DFT results

Within ωB97M-V/SMD//B3LYP-D4, the first transition state in the aqueous cleavage of the Si-Si bond of Si(OH)3-SiH(SiH3)2 (a cluster model of silicon) by F⁻ (3 further explicit waters, etchant at 1 mol/L, associative path; at this point: Si-F forms) is found to have a Si-Si Wiberg bond order (bond to the leaving group) of 0.85, an intrinsic atomic orbital charge on the central Si of 1.57 e, an intrinsic atomic orbital charge on the leaving Si of -0.09 e and a Si-F Wiberg bond order (forming bond) of 0.21.